DFT results

crystal; space group; functional; ΔH_f [eV per atom]
hexagonal CaMoAs2; #194; r2SCAN meta-GGA; -0.7
orthorhombic Li3Br2Cl; #36; r2SCAN+rVV10; -1.8